Calculated properties

gas-phase dissociation AuMe(PH3) → Au(PH3) + CH3 by CCSD(T)//ωB97X-D3(BJ) (remark: not checked against measurements) => dissociation energy at 0 K 3.22 eV
reaction TiBr* + H* → Ti* + HBr* on Si-terminated C49-TiSi2(021) (axes a < c < b) by harmonic transition-state theory on RPBE//rev-vdW-DF2 (remark: only an estimate, as no saddle converged) => log10 of the site-normalized forward rate constant in s⁻¹ at unit coverages, 200 °C -10.7, log10 of the site-normalized forward rate constant in s⁻¹ at unit coverages, 300 °C -6.5, log10 of the site-normalized forward rate constant in s⁻¹ at unit coverages, 400 °C -3.5, log10 of the reverse rate constant in s⁻¹ at 300 °C, per site at unit coverages 12.5
wurtzite AlN with B on 8.33% of the cation sites and La on 8.33% of the cation sites, stress-free, one quasi-random Al40B4La4N48 cell by HSE06 => longitudinal wave velocity along the c axis at constant electric displacement 9.66 km s⁻¹
amorphous oxide with a metal composition of In:Ga:Zn = 1:3:6, Zn atom (bonded to 4 O; 2.66 Å from the defect) at interstitial H (charge -1; as a hydroxyl; nearest metals Zn at 2.4 Å, Zn at 2.4 Å, Zn at 2.6 Å, Zn at 2.7 Å and In at 2.7 Å) by r2SCAN (remark: not checked against measurements; a learned potential made the glass; it may ionize in a larger cell; metals trap two of the electrons, and in HSE06 such forms are almost never as stable as charge +1; without the cell's charged background, about 0.2 eV higher per unit of positive charge; with the core hole its sign may differ) => initial-state Zn 1s core-level binding energy shift relative to the Zn average in the defect-free film 0.13 eV, initial-state Zn 1s core-level binding energy shift relative to the same atom in the defect-free structure 0.13 eV
the reaction CHNH* → CH* + NH* on Si-terminated TiSi(210) (axes b < c < a) by harmonic transition-state theory on r²SCAN+rVV10//rev-vdW-DF2 (remark: the same calculation in rev-vdW-DF2 missed its lab check on barriers) => log10 of the forward rate constant in s⁻¹ at 200 °C 4.7, log10 of the forward rate constant in s⁻¹ at 300 °C 6.3, log10 of the forward rate constant in s⁻¹ at 400 °C 7.3, log10 of the reverse rate constant in s⁻¹ at 300 °C, per site at unit coverages -3.5
the reaction Ni(CH3CH(CH2)NC(CH3)NCH(CH3)CH3)(iPr-amd)* → Ni(iPr-amd)* + CH3CH(CH2)NC(CH3)NCH(CH3)CH3* on Al/Ni-terminated NiAl(110), iPr-amd: N,N'-diisopropylacetamidinate by optB88-vdW//rev-vdW-DF2 (remark: the same calculation in rev-vdW-DF2 missed its lab check) => activation barrier relative to the adsorbed reactant 0.29 eV
the reaction Ru(cymene)(chd)* → Ru(cyclo[C(C(CH3)2)CHCHC(CH3)CHCH])(chd)* + H* on Ru(0001) precovered with 5.0 H per nm², 1.59 nm² cell, chd: 1,3-cyclohexadiene, cymene: p-cymene by optB88-vdW//rev-vdW-DF2 (remark: the same calculation in rev-vdW-DF2 missed its lab check on clean surfaces' barriers; the search may have missed a lower arrangement of the layer) => activation barrier relative to the adsorbed reactant 0.39 eV, change in transition-state energy from the clean surface, with both energies relative to the gas 0.14 eV
aqueous cleavage of the Ge-O bond of Ge(GeH3)3-OH (a cluster model of germanium) by H2O2 (keeping its O-O bond), extra explicit waters: 3, etchant: 1 M, mechanism: direct (no adduct), path: alternative to the lowest found by ωB97M-V/SMD//B3LYP-D4 (remark: this method missed its lab check) => Δ‡G at 25 °C (greatest increase from the reactants or any preceding local minimum) 107.0 kJ/mol